Computed values

Calculations on SrSn₂ in P-3m1 with r²SCAN yield a lattice parameter a of 4.583 Å and a c of 5.460 Å.